CuAlS2 (R3m) by r2SCAN meta-GGA => ρ_calc 3.87 g/cm³, cohesive energy 4.20 eV/atom; vs experiment: CuAlS2 (chalcopyrite, I-42d): density = 3.47 g/cm³
manganese orthotitanate (Fddd, orthorhombic) by r²SCAN+U => ρ_calc 4.25 g/cm³, energy relative to competing phases 129 meV/atom; vs experiment: Mn2TiO4 (β, cubic spinel, Fd-3m): density = 4.49 g/cm³ (X-ray density)